DFT results

| Formula | Symmetry | System | Method | Remark | Energy of formation [eV] |
|---|---|---|---|---|---|
| ZrTi3O8 | Cm | neutral O interstitial, 48-atom cell, from the pure elements | SevenNet-0 (machine-learned potential) | - | 1.16 |
| GaAl5Sb6 | P3m1 | neutral Al on the Sb site (site 1 of 6), 48-site supercell, all Δμ = 0 relative to the elemental phases | DFT-PBEsol | doubtful: it includes the strain energy of another functional's geometry | 2.33 |
| C54 TiSi2 | Fddd | neutral Ti vacancy, 36-atom cell, Ti-rich | DFT-r2SCAN | doubtful: it includes the strain energy of another functional's geometry | 4.07 |
| ordered In0.5Ga0.5N | R3m | neutral N vacancy (next to 1 Ga and 3 In), 28-site supercell, all Δμ = 0 relative to the elemental phases | DFT (LDA) | doubtful: it includes the strain energy of another functional's geometry | 1.87 |
| Ba2ZnWO6 | Fm-3m | neutral Zn vacancy, 40-site supercell, all Δμ = 0 relative to the elemental phases | DFT-r2SCAN | - | 6.64 |
| ordered Sc0.8Al0.2N | C2/m | neutral N vacancy (next to 6 Sc), 30-site supercell, all Δμ = 0 relative to the elemental phases | DFT-PBE | - | 3.53 |
| GeSi4C5 | R3m | neutral Si vacancy (site 3 of 4), 40-atom cell, from the pure elements | DFT-r2SCAN | doubtful: it includes the strain energy of another functional's geometry | 7.38 |
| GeSc2Se2Te2 | R3m | neutral Se-on-Ge antisite, 28-atom cell, from the pure elements | PET-MAD-S 1.6 (machine-learned potential) | doubtful: it includes the strain energy of another functional's geometry | 0.79 |
| alpha-Al2S3 | P61 | neutral O at an interstitial site, Al-rich limit, 30-atom supercell | AM05 | doubtful: it includes the strain energy of another functional's geometry | -1.51 |
| CoNi2S4 | I41/amd | neutral C at an interstitial site, 28-site supercell, all Δμ = 0 relative to the elemental phases | DFT-PBE | doubtful: it includes the strain energy of another functional's geometry | 3.33 |
| WMo3S6Se2 | Pmm2 | neutral S vacancy (next to 1 Mo and 2 W), 24-site supercell, all Δμ = 0 relative to the elemental phases | DFT-PBEsol | doubtful: it includes the strain energy of another functional's geometry | 3.63 |
| ScTaO4 | Cmmm | neutral O vacancy (next to 1 Sc and 2 Ta), 24-atom supercell at -1.6% (001) epitaxial strain ({001} in tetragonal indexing), pure-element chemical potentials | SevenNet-0 (machine-learned potential) | - | 5.48 |
| MgZn7O8 | Pm | neutral O vacancy (site 3 of 8), 32-atom cell, from the pure elements | PBE+D3(BJ) | doubtful: it includes the strain energy of another functional's geometry | 3.88 |
| CaCu2O3 | Pmmn | neutral O vacancy (4-fold site), 24-site supercell, all Δμ = 0 relative to the elemental phases | DFT-PBE | - | 2.65 |
| beta-BeO | - | neutral Be vacancy, Be-rich limit, 32-atom supercell | PBEsol+D3(BJ) | doubtful: it includes the strain energy of another functional's geometry | 9.16 |
| Li2TaPO6 | R3 | neutral P vacancy, 40-site supercell, all Δμ = 0 relative to the elemental phases | DFT-PBE | doubtful: it includes the strain energy of another functional's geometry | 14.47 |
| xenotime-type LuPO4 | - | neutral P on the Lu site, 36-site supercell, all Δμ = 0 relative to the elemental phases | MACE-MPA-0 (machine-learned potential) | - | 9.31 |
| ordered Ge0.3125Si0.6875 | Pm | neutral Ge vacancy (site 4 of 5), Ge-rich limit, 32-atom supercell | DFT (LDA) | doubtful: it includes the strain energy of another functional's geometry | 2.57 |
| ordered In0.25Ga0.75P | R3m | neutral Ga vacancy (site 3 of 3), 32-site supercell, all Δμ = 0 relative to the elemental phases | PBE+D3 | doubtful: it includes the strain energy of another functional's geometry | 4.19 |
| InSb3Se3Te3 | - | neutral Te on the Se site (site 2 of 3) in a sheet, 20-site supercell, all Δμ = 0 relative to the elemental phases | DFT-PBEsol | - | 0.20 |
| In3GaAlSb5 | R3m | neutral In vacancy (site 1 of 3), 40-atom cell, from the pure elements | r²SCAN+D3(BJ) | doubtful: it includes the strain energy of another functional's geometry | 2.38 |
| GeSi11 | Cm | neutral Si vacancy (site 1 of 11), Ge-rich limit, 36-atom supercell | DFT-PBEsol | doubtful | 3.19 |
| HfZrN | Pmn21 | neutral Hf on the Zr site, 24-site supercell, all Δμ = 0 relative to the elemental phases | PET-OMAD-S (machine-learned potential) | - | 0.05 |
| Si2CGe | P63mc | neutral Si vacancy (3-fold site), 32-atom cell, from the pure elements | PBEsol+D3 | doubtful: it includes the strain energy of another functional's geometry | -0.87 |